dissociative attachment process e + SiH(OSiH3) → H + Si(OSiH3)⁻ in the gas phase; CCSD(T)//ωB97X-D3(BJ) (remark: not checked against measurements); thermochemical threshold at 0 K: 2.38 eV